Calculated properties

Task: estimate the PBEsol result for monoclinic Ag3Cu5O4 in Cm ((001) in-plane biaxial strain of +1.5%).
Answer: total energy per atom referenced to zero strain 0.665 meV per atom and mean in-plane stress σ∥ (positive = tensile) 0.525 GPa

Q: What does SevenNet-l3i5 (machine-learned potential) give for NbW in I41/amd (-2% biaxial strain in the (110) plane)?
A: The total energy per atom referenced to zero strain is 11.91 meV per atom and the mean in-plane stress σ∥ (positive = tensile) is -5.860 GPa.

Q: What does GFN1-xTB (tight binding) give for trigonal GaAlP2 in P3m1 (-1.5% axial strain in the [11-20] direction)?
A: The total energy per atom referenced to zero strain is 1.613 meV per atom and the uniaxial stress (tension positive) is -1.603 GPa.

Task: estimate the MACE-MPA-0 (machine-learned potential) result for orthorhombic FeCoNi in Amm2 ((001) in-plane biaxial strain of -3%).
Answer: total energy per atom referenced to zero strain 21.69 meV per atom and mean in-plane stress σ∥ (positive = tensile) -10.64 GPa

Task: estimate the MACE-MPA-0 (machine-learned potential) result for hexagonal Mn2IrCoGe2 in P-6m2 ((0001) in-plane biaxial strain of +1%).
Answer: total energy per atom referenced to zero strain 3.424 meV per atom and mean in-plane stress σ∥ (positive = tensile) 3.948 GPa

Q: What does EAM (force field) give for PtAu in R-3m (+1.6% biaxial strain in the (0001) plane, other dimensions held)?
A: The total energy per atom referenced to zero strain is 11.34 meV per atom and the mean in-plane stress σ∥ (positive = tensile) is 6.065 GPa.

Q: What does PBEsol give for tetragonal ScInAl2N4 in I-4 (-2.4% axial strain in the [001] direction)?
A: The total energy per atom referenced to zero strain is 1.880 meV per atom and the uniaxial stress (tension positive) is -1.927 GPa.

Task: estimate the PET-OMAD-S (machine-learned potential) result for hexagonal RbSn2AsBr2 in P-6m2 (under +2.25% shear between [1-100] and [11-20]).
Answer: total energy per atom referenced to zero strain 0.334 meV per atom and shear stress 0.159 GPa